Simulation summary

CdHgTl2Cl2 (space group P-4m2) by PBEsol => highest zone-center phonon frequency of the computed cell 111.8 1/cm, ΔH_mix relative to HgTlCl (P4/nmm) and CdTlCl (P4/nmm) -8.051 meV/atom
Pt3Se4S2 (space group C2/m) by optB88-vdW => highest zone-center phonon frequency of the computed cell 304.6 1/cm
Al4Sb3As (space group P2_1) by PBEsol (remark: doubtful: differences from other cells or methods may come from unequal k-meshes, smearings or other settings) => highest zone-center phonon frequency of the computed cell 321.6 1/cm
BeAg2SnTe4 (space group I-42m) by HSE06 => highest zone-center phonon frequency of the computed cell 453.1 1/cm